Simulation summary

Formula & Space group & observed & Functional & Result \\
\hline
Sc2TiN3 & P-3m1 & - & r²SCAN & highest vibration at Γ, without the longitudinal shift 618 cm⁻¹ \\
trinickel phosphide (Ni3P) & I-4 & - & r²SCAN & highest vibration at Γ, without the longitudinal shift 423 cm⁻¹; lowest optical vibration 99 cm⁻¹; root-mean-square frequency of the vibrations 246.5 cm⁻¹ \\
perovskite calcium titanium oxide & Pnma & - & r²SCAN & highest vibration at Γ, without the longitudinal shift 813 cm⁻¹; strongest Raman line between 120 and 400 cm⁻¹ 254 cm⁻¹; scattering efficiency of the strongest Raman line between 120 and 400 cm⁻¹ 88.3 10⁻⁹ per cm and steradian; share of the strongest Raman line between 120 and 400 cm⁻¹ in the spectrum's area 17 %; scattering efficiency of all the Raman lines between 120 and 400 cm⁻¹, longitudinal ones aside 290.8 10⁻⁹ per cm and steradian \\
Fe5SiO8 & P21/c & - & r2SCAN+U & highest vibration at Γ, without the longitudinal shift 879 cm⁻¹; share of the strongest infrared line in the strength of all 8 %; strength of the strongest infrared line 909 km/mol per formula unit; strength per volume of all the infrared lines 72.39 km/mol per Å³ \\
AgCrF6 & P-1 & - & r²SCAN & highest vibration at Γ, without the longitudinal shift 640 cm⁻¹; share of the strongest infrared line in the strength of all 34 %; strength of the strongest infrared line 1002 km/mol per formula unit; strength per volume of all the infrared lines 28.61 km/mol per Å³; frequency of the strongest infrared line 553 cm⁻¹ \\
Cu3Mg2O5 & Cmmm & - & r2SCAN+U & highest vibration at Γ, without the longitudinal shift 746 cm⁻¹ \\
HfGeO4 & I41/amd & - & r²SCAN & highest vibration at Γ, without the longitudinal shift 921 cm⁻¹; scattering efficiency of the strongest Raman line between 120 and 400 cm⁻¹ 118.1 10⁻⁹ per cm and steradian; share of the strongest Raman line between 120 and 400 cm⁻¹ in the spectrum's area 23 %; scattering efficiency of all the Raman lines between 120 and 400 cm⁻¹, longitudinal ones aside 272.7 10⁻⁹ per cm and steradian \\
MgTi2N3 & Immm & - & r²SCAN & highest vibration at Γ, without the longitudinal shift 618 cm⁻¹ \\
yttrium pyrogermanate (Y2Ge2O7) & P-1 & - & r²SCAN & highest vibration at Γ, without the longitudinal shift 859 cm⁻¹; scattering efficiency of the strongest Raman line between 120 and 400 cm⁻¹ 16.4 10⁻⁹ per cm and steradian; share of the strongest Raman line between 120 and 400 cm⁻¹ in the spectrum's area 4 %; scattering efficiency of all the Raman lines between 120 and 400 cm⁻¹, longitudinal ones aside 178.0 10⁻⁹ per cm and steradian \\
BaCu2V2O8 & I-42d & - & r2SCAN+U & highest vibration at Γ, without the longitudinal shift 931 cm⁻¹; share of the strongest infrared line in the strength of all 29 %; strength of the strongest infrared line 3121 km/mol per formula unit; strength per volume of all the infrared lines 63.78 km/mol per Å³; frequency of the strongest infrared line 773 cm⁻¹ \\
copper metavanadate (CuV2O6) & P-1 & - & r2SCAN+U & highest vibration at Γ, without the longitudinal shift 972 cm⁻¹; share of the strongest infrared line in the strength of all 34 %; strength of the strongest infrared line 3488 km/mol per formula unit; strength per volume of all the infrared lines 93.22 km/mol per Å³; frequency of the strongest infrared line 505 cm⁻¹ \\
HfO2 & P42/nmc & HfO2 (monoclinic, P21/c): highest zone-centre phonon = 774 cm⁻¹ (highest Raman-active mode, Raman spectroscopy) & r²SCAN & highest vibration at Γ, without the longitudinal shift 676 cm⁻¹; strongest Raman line between 120 and 400 cm⁻¹ 313 cm⁻¹; scattering efficiency of the strongest Raman line between 120 and 400 cm⁻¹ 222.0 10⁻⁹ per cm and steradian; share of the strongest Raman line between 120 and 400 cm⁻¹ in the spectrum's area 55 %; scattering efficiency of all the Raman lines between 120 and 400 cm⁻¹, longitudinal ones aside 259.5 10⁻⁹ per cm and steradian \\
AgCuAl2Te4 & I-4 & - & r²SCAN & highest vibration at Γ, without the longitudinal shift 320 cm⁻¹; strongest Raman line between 120 and 400 cm⁻¹ 131 cm⁻¹; scattering efficiency of the strongest Raman line between 120 and 400 cm⁻¹ 3662.1 10⁻⁹ per cm and steradian; share of the strongest Raman line between 120 and 400 cm⁻¹ in the spectrum's area 62 %; scattering efficiency of all the Raman lines between 120 and 400 cm⁻¹, longitudinal ones aside 5417.1 10⁻⁹ per cm and steradian \\
Sr2Cd6In & P-3m1 & - & r²SCAN & highest vibration at Γ, without the longitudinal shift 136 cm⁻¹; lowest optical vibration 52 cm⁻¹; frequency of Sr in step with its own copies 92.6 cm⁻¹ \\
SrFeIrO6 & P312 & - & r²SCAN & highest vibration at Γ, without the longitudinal shift 687 cm⁻¹; share of the strongest infrared line in the strength of all 48 %; strength of the strongest infrared line 5021 km/mol per formula unit; strength per volume of all the infrared lines 89.10 km/mol per Å³; frequency of the strongest infrared line 502 cm⁻¹ \\
YNi2Ga5 & Immm & - & r²SCAN & highest vibration at Γ, without the longitudinal shift 315 cm⁻¹; lowest optical vibration 54 cm⁻¹; frequency of Y in step with its own copies 97.8 cm⁻¹ \\